DFT results

1. Sc4PAsBi2 (P2/m), at 0.5 GPa: HSEsol+SOC density of states within about 0.2 eV of the Fermi level 0.191 states/eV per atom
2. Zr2As (I4/mmm, no. 139), in the Ti2As lattice: DFT-PBEsol density of states within about 0.2 eV of the Fermi level 0.468 states/eV per atom
3. YNiAs (P63/mmc): WC density of states within about 0.2 eV of the Fermi level 0.433 states/eV per atom
4. In3BP3Sb (P3m1, no. 156): DFT-PBEsol density of states within about 0.2 eV of the Fermi level 0.230 states/eV per atom
5. Sn3SiGe4 (Cm, no. 8), uniaxially strained by +3% along [001], zero transverse strain: DFT-PBEsol density of states within about 0.2 eV of the Fermi level 0.126 states/eV per atom, energy relative to the unstrained cell 7.006 meV/atom, uniaxial stress, positive in tension 2.703 GPa
6. V5Mo2 (I4/mmm, no. 139), external pressure of 2.5 GPa: DFT (LDA) density of states within about 0.2 eV of the Fermi level 1.193 states/eV per atom
7. PdPtB2 (I-4m2, no. 119), external pressure of 4.5 GPa: DFT (LDA) density of states within about 0.2 eV of the Fermi level 0.136 states/eV per atom
8. CrNi5 (Cmmm, no. 65): HISS density of states within about 0.2 eV of the Fermi level 0.290 states/eV per atom, spin polarisation near the Fermi level -22.96 %, largest spin moment on one atom 3.914 μB
9. CaYPd4In2 (P-6m2, no. 187): DFT-PBEsol density of states within about 0.2 eV of the Fermi level 0.514 states/eV per atom, shear modulus (Hill average) 33.60 GPa, Young's modulus (Hill average) 89.93 GPa, elastic constant C11 156.0 GPa, elastic constant C12 86.61 GPa, elastic constant C13 61.16 GPa
10. Pb2VO4 (I4/mmm, no. 139): DFT-PBEsol density of states within about 0.2 eV of the Fermi level 0.323 states/eV per atom, spin polarisation near the Fermi level 86.60 %, largest spin moment on one atom 0.775 μB
11. AgRu7 (P4/mmm, no. 123), in the AgCu7 lattice: DFT-r2SCAN density of states within about 0.2 eV of the Fermi level 0.811 states/eV per atom
12. cubic perovskite SrFeO3 (Pm-3m), +3% biaxial strain in the (110) plane, other dimensions held: DFT-r2SCAN density of states within about 0.2 eV of the Fermi level 0.122 states/eV per atom, spin polarisation near the Fermi level 66.10 %, largest spin moment on one atom 3.406 μB, energy relative to the unstrained cell 23.04 meV/atom, mean in-plane stress, positive in tension 10.33 GPa; vs measured: unstrained SrFeO3 (perovskite, Pm-3m): ordered moment = 2.7 μB (for Fe, 77 K, helical spin structure)